Simulation summary

* Ta on a Ga$_{2}$AsP(110) substrate: r2SCAN with HSE06 band edges (remark: this method failed a lab check: a barrier's change between two contacts on one III–V crystal; this method failed a lab check: a barrier's change between two nitrides or other such compounds on Si or Ge) electron barrier 1.39 eV, hole barrier 0.415 eV
* cubic Au(111)/tetragonal CaWO$_{4}$(112): r2SCAN+rVV10 shortest distance across 2.32 Å, interface dipole 0.254 eV
* tetragonal MgTa$_{2}$O$_{6}$(100)/cubic GaN(110) interface: r2SCAN+rVV10 with HSE06 band edges valence offset (film less substrate) -1.32 eV, conduction offset (film less substrate) 0.115 eV
* O12 Pb1 Sr4 Ti3 [P2$_{1}$]: DFT (PBEsol) density 5.94 g/cm³, energy above competing phases 25 meV/atom